{"compound": "Ti5VSb2", "space_group": "P-4m2", "method": "r²SCAN", "magnitude of the V spin magnetic moment with spin-orbit coupling [μ_B]": 1.70, "net spin magnetic moment including spin–orbit interaction [μB per formula unit]": 0.01}
{"compound": "IrFeBr₆", "space_group": "P3̄1c", "method": "r2SCAN+U+rVV10", "magnitude of the Fe spin magnetic moment with spin-orbit coupling [μ_B]": 3.98}
{"compound": "SrCuIrO5", "space_group": "C2/c", "method": "r2SCAN+U", "magnitude of the Cu spin magnetic moment with spin-orbit coupling [μ_B]": 0.60, "magnitude of the Ir spin magnetic moment with spin-orbit coupling [μ_B]": 0.92}
{"compound": "TlIn2PuI6", "space_group": "R3", "method": "r2SCAN+rVV10", "magnitude of the Pu spin magnetic moment with spin-orbit coupling [μ_B]": 4.76, "net spin magnetic moment including spin–orbit interaction [μB per formula unit]": 4.87}
{"compound": "Fr2PuF6", "space_group": "P-3m1", "method": "r2SCAN+U", "magnitude of the Pu spin magnetic moment with spin-orbit coupling [μ_B]": 3.36, "net spin magnetic moment including spin–orbit interaction [μB per formula unit]": 3.86}
{"compound": "Pt₂Pd₈Fe", "space_group": "C2/m", "method": "r²SCAN", "magnitude of the Fe spin magnetic moment with spin-orbit coupling [μ_B]": 3.61, "magnitude of the Pd spin magnetic moment with spin-orbit coupling [μ_B]": 0.30, "magnitude of the Pt spin magnetic moment with spin-orbit coupling [μ_B]": 0.26, "net spin magnetic moment including spin–orbit interaction [μB per formula unit]": 6.29}
{"compound": "Co₈HfSc₃", "space_group": "R3m", "method": "r²SCAN", "magnitude of the Sc spin magnetic moment with spin-orbit coupling [μ_B]": 0.39, "magnitude of the Hf spin magnetic moment with spin-orbit coupling [μ_B]": 0.36, "magnitude of the Co spin magnetic moment with spin-orbit coupling [μ_B]": 1.46, "net spin magnetic moment including spin–orbit interaction [μB per formula unit]": 8.26}
{"compound": "NiYbB₄", "space_group": "Pbam", "method": "r²SCAN", "magnitude of the Yb spin magnetic moment with spin-orbit coupling [μ_B]": 0.17}
{"compound": "NpKRbO₄", "space_group": "I4mm", "method": "r2SCAN+U", "magnitude of the Np spin magnetic moment with spin-orbit coupling [μ_B]": 0.90}
{"compound": "GdNaCs₂At₆", "space_group": "Fm3̄m", "method": "r2SCAN+rVV10", "magnitude of the Gd spin magnetic moment with spin-orbit coupling [μ_B]": 6.98, "net spin magnetic moment including spin–orbit interaction [μB per formula unit]": 6.99}
{"compound": "SnTi₄Hf", "space_group": "P6/mmm", "method": "r²SCAN", "magnitude of the Ti spin magnetic moment with spin-orbit coupling [μ_B]": 0.86}
{"compound": "PuNa₂F₆", "space_group": "Immm", "method": "r²SCAN", "magnitude of the Pu spin magnetic moment with spin-orbit coupling [μ_B]": 3.39, "net spin magnetic moment including spin–orbit interaction [μB per formula unit]": 3.85}